| formula | space group | system | functional | result |
|---|---|---|---|---|
| Ga3Cu2Zr2 | P21/m | neutral Ga monovacancy (3-fold site), supercell of 28 atoms | DFT-r2SCAN | mean density of states in a window of roughly ±0.4 eV centred on E_F 0.457 states/eV per atom |
| AlMn5Ta4 | P4/mmm | neutral Ta monovacancy (8-fold site), 40 atoms per supercell, pure elements as reference | DFT-PBEsol | E_form 4.80 eV |